DFT results

| crystal | space group | functional | result | measured |
|---|---|---|---|---|
| SnLaCaSbO7 | Imma | DFT-HSE06 | calculated direct gap Eg^dir 3.32 eV | - |
| HgScO2 (mercury scandium oxide) | P2/m | DFT-HSE06 | calculated direct gap Eg^dir 3.21 eV; calculated electronic band gap Eg with SOC included 2.84 eV; density ρ 6.47 g/cc; formation energy with respect to competing phases 83 meV per atom | - |
| In2SeS2 | Fddd | DFT-HSE06 | calculated direct gap Eg^dir 1.16 eV; calculated electronic band gap Eg with SOC included 1.12 eV | - |
| CuLiP2N4 | Pc | DFT-HSE06 | calculated direct gap Eg^dir 4.83 eV | - |
| Zn2SiO4-V | Imma | DFT-HSE06 | calculated direct gap Eg^dir 4.40 eV | Zn2SiO4 (willemite, R-3): band gap 5.4 eV |
| ordered GaSe0.5S0.5 | R3m | HSE06+D3 | calculated direct gap Eg^dir 2.16 eV; calculated electronic band gap Eg with SOC included 1.98 eV; density ρ 4.66 g/cc; formation energy with respect to competing phases 11 meV per atom | - |
| Ga2ZnSiN4 | Pmn21 | DFT-HSE06 | calculated direct gap Eg^dir 4.17 eV | - |
| Sc2CoCaSbI4 | R3m | DFT-HSE06 | calculated direct gap Eg^dir 1.56 eV; calculated electronic band gap Eg with SOC included 1.24 eV | - |
| Tl3AsO4 | Pmn21 | DFT-HSE06 | calculated direct gap Eg^dir 3.88 eV; calculated electronic band gap Eg with SOC included 3.23 eV; density ρ 6.92 g/cc; formation energy with respect to competing phases 44 meV per atom | - |
| Mg3Nb6O11 (magnesium niobium oxide) | P-3m1 | DFT-r2SCAN | calculated direct gap Eg^dir 1.00 eV | - |
| ordered LuGa0.5Al0.5O3 | P21/c | DFT-HSE06 | calculated direct gap Eg^dir 6.70 eV; density ρ 8.74 g/cc; formation energy with respect to competing phases 39 meV per atom | - |
| Ag2CuO4 (silver copper oxide) | I41/a | r²SCAN+U+rVV10 | calculated direct gap Eg^dir 0.84 eV | - |
| Zn2PtO4 (zinc platinum oxide) | Cm | DFT-HSE06 | calculated direct gap Eg^dir 2.96 eV | - |
| SrPdF6 (strontium palladium fluoride) | R-3 | DFT-r2SCAN | calculated direct gap Eg^dir 2.64 eV | - |
| ZnBe3Te4 (zinc beryllium telluride) | Pmn21 | r²SCAN+rVV10 | calculated direct gap Eg^dir 2.36 eV | - |
| pyrochlore Ti2Bi2O7 | - | DFT-HSE06 | calculated direct gap Eg^dir 3.90 eV; calculated electronic band gap Eg with SOC included 3.38 eV | band gap 2.8 eV (pyrochlore, approximate), band gap 2.9 eV (powder) |